Computed values

At the r2SCAN meta-GGA level, Sn4PdNiOs2Ta4 (I-4, tetragonal) ((001) biaxial strain, ε = +1.5%) shows an energy relative to the unstrained cell of 7.434 meV/atom and a mean in-plane stress, positive in tension of 4.017 GPa.
At the MS1 level, BiHfSr2O6 (P21/c, monoclinic) shows a density of states within about 0.4 eV of the Fermi level of 0.209 states/eV per atom.
According to HSE06 hybrid DFT, Pd9Co2Mn (P4/mmm, tetragonal) has a volume of 14.8 Å³ per atom.
At the PET-MAD-S 1.6 (machine-learned potential) level, Ga6Hf10N (P-31m, trigonal) (sheared by +2.25% between the [11-20] and [1-100] axes) shows an energy relative to the unstrained cell of 2.345 meV/atom and a shear stress of 1.860 GPa.
According to DFT (PBEsol), Ba2NiP2 (I4/mmm) (at 3 GPa) (remark: doubtful: the average over energy may be far from the value at the Fermi level itself, and can even change the other way) has a density of states within about 0.2 eV of the Fermi level of 0.917 states/eV per atom.
At the rev-vdW-DF2+SOC level, VHfBr6 (P-31m, trigonal) (++− spin pattern) shows a net moment of 0.12 μB per atom.
At the DFT-LDA level, Mn2B2Ge (Cmmm) shows a net moment of 0.18 μB per atom.
According to DFT (PBEsol), AlPt2Cd (P4/mmm, tetragonal) (keeping the MgPt2Al lattice) has a calculated band gap of 0.00 eV.